Calculated properties

Compound & Space group & Functional & Result \\
\hline
RbLiO & P4/nmm & LDA & single-crystal elastic constant C33 21.95 GPa; single-crystal elastic constant C44 17.57 GPa; Poisson's ratio (Voigt–Reuss–Hill average) 0.187; longitudinal wave speed c$_L$ in a polycrystal 3.714 km s⁻¹; transverse acoustic velocity v$_T$ in polycrystalline form 2.304 km s⁻¹; Debye temperature derived from elastic moduli 312.3 K \\
Al$_2$BAs$_3$ & P3m1 & GGA-PBEsol & single-crystal elastic constant C33 193.0 GPa; single-crystal elastic constant C44 40.06 GPa; Poisson's ratio (Voigt–Reuss–Hill average) 0.260; theoretical Vickers hardness (H$_v$, empirical model) 7.101 GPa; longitudinal wave speed c$_L$ in a polycrystal 5.985 km s⁻¹; transverse acoustic velocity v$_T$ in polycrystalline form 3.411 km s⁻¹ \\